| compound | case | functional | r(C–In) for the newly formed bond, product [angstrom] |
|---|---|---|---|
| InF3(01-12) | ligand transfer F* + B(CH3)3 → CH3* + BF(CH3)2, which hands CH3 to a top In atom (originally bonded to 6 F), 1.17 nm² cell | r2SCAN+rVV10 | 2.14 |